{"compound": "Cu", "space_group": "Fm-3m, #225", "system": "ordered alloy formed by replacing 1 out of every 16 Cu atoms with Sb, Cu15Sb (charge state 0, space group Im-3m)", "method": "r²SCAN", "remark": "good to about 1 Å³", "volume difference from the pure host crystal per antimony atom [Å³]": 11.5}